First-principles data

At the optB88-vdW level, the point defect I_Se (site 2 of 3) in TaWSSe3 (P-3m1) (on 1 of 18 sublattice sites) (remark: doubtful: it includes the strain energy of another functional's geometry) shows a substitution energy E_sub of 0.3 eV.
At the DFT-HSE06 level, Rb substituting for K in K2CoS2 (Ibam) (1 in 12) (remark: not the ground state) shows a substitution energy E_sub of 0.1 eV.
At the DFT-HSE06 level, the point defect Li_Ga in IrGa4Al (I4/mcm) (on 1 of 16 sublattice sites) (remark: doubtful) shows a substitution energy E_sub of 0.0 eV.
According to DFT-HSE06, substitutional vanadium on the Mo site in MoN (P3m1) (on 1 of 18 sublattice sites) (remark: doubtful: the cell isn't fully relaxed) has a substitution energy E_sub of -2.2 eV.
According to AM05, the point defect Hg_Al (next to 5 Al and 6 Cu) in eta2-AlCu (on 1 of 15 sublattice sites) (remark: doubtful: it includes the strain energy of another functional's geometry) has a substitution energy E_sub of 0.6 eV.
At the DFT-PBEsol level, the point defect Zr_Ti in Ti3NbN4 (Pm-3m) (on 1 of 12 sublattice sites) shows a substitution energy E_sub of 0.3 eV.
At the DFT (LDA) level, the point defect K_Li in Rb2LiCdF6 (Fm-3m) (on 1 of 4 sublattice sites) (remark: doubtful: it includes the strain energy of another functional's geometry) shows a substitution energy E_sub of 1.8 eV.
At the DFT-HSE06 level, the point defect Fe_W in WO3 (Pbcn) (on 1 of 8 sublattice sites) (remark: doubtful: the cell isn't fully relaxed) shows a substitution energy E_sub of 8.4 eV.
According to optB88-vdW, the point defect Si_Ge (site 4 of 4) in ZrMn6GaGe5 (P-6m2) (on 1 of 15 sublattice sites) (remark: doubtful: it includes the strain energy of another functional's geometry) has a substitution energy E_sub of -0.1 eV.
According to MACE-MPA-0 (machine-learned potential), the point defect Bi_Pb (site 7 of 9) in Pb5Ge3O11 (P3) (on 1 of 15 sublattice sites) has a substitution energy E_sub of 0.1 eV.
At the optB88-vdW level, the point defect Ca_La in La3Pt2In3 (P-62m) (on 1 of 9 sublattice sites) shows a substitution energy E_sub of 0.3 eV.
At the r2SCAN+D3(BJ) level, the point defect Tl_Ga (site 1 of 2) in InGa3Al2As6 (C2) (on 1 of 12 sublattice sites) shows a substitution energy E_sub of 1.2 eV.
According to r2SCAN+rVV10, As substituting for Te in Rb2ZnTe2 (Ibam) (1 in 12) (remark: doubtful: it includes the strain energy of another functional's geometry) has a substitution energy E_sub of 1.9 eV.
According to DFT-HSE06, the point defect Sn_Si in β-NaFeO2-type MgSiN2 (on 1 of 8 sublattice sites) (remark: doubtful: it includes the strain energy of another functional's geometry) has a substitution energy E_sub of 4.3 eV.
At the MACE-MPA-0+D3(BJ) (machine-learned potential) level, the point defect Au_Ti in α2-Ti3Al (on 1 of 18 sublattice sites) shows a substitution energy E_sub of -0.3 eV.
According to DFT-PBEsol, the point defect Pb_Al (site 1 of 3) in WAl5 (P6_322) (on 1 of 40 sublattice sites) has a substitution energy E_sub of 2.4 eV.
At the OFR2 level, In substituting for Al in B2 CoAl (Pm-3m) (1 in 16) (remark: doubtful: it includes the strain energy of another functional's geometry) shows a substitution energy E_sub of 2.1 eV.
According to MACE-MPA-0+D3(BJ) (machine-learned potential), the point defect Te_Ga (site 1 of 2) in alpha′-Ga2S3 (Cc) (on 1 of 24 sublattice sites) has a substitution energy E_sub of 2.8 eV.
At the OFR2 level, Fe substituting for Pt (site 3 of 3) in TiVPt3Si5 (P3m1) (1 in 9) (remark: doubtful: it includes the strain energy of another functional's geometry) shows a substitution energy E_sub of -0.1 eV.
According to r2SCAN+rVV10, Hg substituting for Cd in Cd2Zn2SSe3 (Amm2) (1 in 8) has a substitution energy E_sub of 1.0 eV.
At the DFT-HSE06 level, the point defect Ge_Al in Nb6PtAl (Pm-3) (on 1 of 4 sublattice sites) shows a substitution energy E_sub of -0.3 eV.
At the r2SCAN+SOC level, the point defect Mo_Ta in beta-Ta2N (on 1 of 18 sublattice sites) shows a substitution energy E_sub of 1.1 eV.
At the DFT-PBEsol level, the point defect Ni_Cu in MgYCu4 (F-43m) (on 1 of 16 sublattice sites) (remark: doubtful) shows a substitution energy E_sub of -0.1 eV.
According to DFT-HSE06, Cd substituting for Zn in Cu9Zn2Ge (P4/mmm) (1 in 8) has a substitution energy E_sub of 0.5 eV.